According to PBE, TiHfPb₂O₆ (P4mm, #99) (initially P4mm) has an a-axis lattice constant of 5.685 Å, a length of lattice vector c of 4.298 Å, a crystal density of 8.807 g/cm^3, an avg. NN distance rNN of 2.058 Å and a minimum nearest-neighbour distance for Pb of 2.554 Å.
According to PET-OMAD-S (machine-learned potential), ZrHfN (Pmn2₁, #31) has a ΔEf of -1.42 eV/atom.